Crystal, Symmetry, System, Theory, Remark, Isotropic ²⁷Al HFCC [MHz], Axial hyperfine coupling constant b of ²⁷Al with A∥ = a + 2b [MHz]
α-Al2O3, R-3c, "Si on Al's site next to a vacancy of Al, charge -1, spin 1/2, about C1 symmetry, nucleus: Al with 6 O at 1.84 to 1.99 Å, 1.99 Å from the atom with the most spin", DD-PBE0 on HSE06 geometries, the isotropic part lacks core polarization, -12.3, 1.05